Computed values

Within r²SCAN+rVV10, LaBr4O4Cl (P-1, no. 2) is found to have a net magnetization of 0.00 μB/atom.
Hg17Ba2 (R-3m, no. 166) (spin polarization neglected) was studied in DFT-r2SCAN, where its calculated E_gap equals 0.00 eV.
Within the Bethe-Salpeter equation (on r²SCAN's bands, from G0W0's gap), kotoite (Mg3B2O6) (gap: G0W0) is found to have a calculated first bright exciton energy (based on the G0W0 gap) of 7.95 eV.
NbKO2 (P-6m2, no. 187) was studied in rev-vdW-DF2, where its D_calc equals 5.40 g/cm^3 and its E_compound − E_competing phases equals 7 meV atom⁻¹.
Within DFT-HSE06, AgCuI2 (P-4m2) is found to have a calculated smallest direct gap of 2.40 eV.
YbAg2Si2 (I4/mmm) was studied in PBEsol, fully quasi-harmonic, where its PBEsol orientation-averaged coefficient of linear thermal expansion α at 300 K in the full quasiharmonic approximation equals 15.3 ppm/°C.
Within DFT-HSE06, BiScO3 (C2/c) is found to have an optical dielectric constant of 4.83, a min ω_opt(Γ) of 52 cm-1 and a maximum zone-center phonon frequency with LO-TO splitting of 668 cm-1.
HfSe3 (P2_1/m, no. 11) was studied in DFT-HSE06, where its calculated E_gap equals 1.03 eV. In experiments on it, the optical gap is 1.02 eV (ZrSe3 type, diffuse reflectance spectroscopy).